Compound & Case & Method & Remark & Average energy of the resonant S d level in the conduction band (VBM = 0) [eV] & Lower edge of the S d level in the conduction band relative to the VBM [eV] & Upper edge of the S d level in the conduction band relative to the VBM [eV] & Occupied fraction of the conduction-band sulfur d level [%] & Weight on the S site of the S d level in the CB [%] \\
\hline
cubic BN (F-43m) with S at 6.25% of the N positions and a dopant density of 5.3 × 10²¹ /cm³ & periodic array of neutral dopants, at the undoped r2SCAN lattice, no spin-orbit coupling & LAK on r²SCAN geometries & not checked against measurements & 7.85 & 7.59 & 8.15 & 0.0 & 34 \\